compound	symmetry	theory	avg. NN distance at the Pb site (6 neighbors) [Å]
Pb3SiO8	No. 12	PBEsol	2.168
ordered PbSe0.5Te0.5	No. 8	r2SCAN	3.191